DFT results

Sr3CaHg2Ge2 [#115] / DFT-r2SCAN (remark: doubtful: the gap is so narrow that the bands may be crossed or inverted) / calculated band gap E_g 0.1 eV
Ru2Ni4Al3Ge3 [#139] / DFT (LDA) / density of states N(E) averaged over approximately E_F ± 0.4 eV 0.431 states/eV per atom